DFT results

germanium vacancy close to the Ge(001)/Al₂O₃ interface, in Ge, d = 3.3 Å from interface 1 (top Ge(001) face/Al₂O₃), site CN = 4 (Ge) by hybrid DFT (HSE06) (remark: one site in one model; this method missed its lab check) -> isotropic Ge-73 hyperfine coupling constant of the atom with the largest spin density, charge state -3 -173.3 MHz